Computed values

threefold vacancy beside Mg in polar HfO2 at Δμ(O) = −4.5 eV | VASP (PBEsol, Makov-Payne) | first-electron trap depth 1.06 eV | optical detrapping energy of the first captured electron 2.10 eV | E_bind 1.67 eV